Calculated properties

## SrTa44B90 (C2/m)
DFT (r2SCAN) results
enthalpy of formation: -0.66 eV per atom